Calculated properties

r2SCAN predicts that Co5Ir [#12] has a ρ × λ (worst axis) of 7.95 ×10⁻¹⁶ Ω m² and a spin polarization P of the electric current of 19 %.

r2SCAN predicts that Ba3Ag2Au4 [#12] has a ρ × λ (worst axis) of 42.1 ×10⁻¹⁶ Ω m².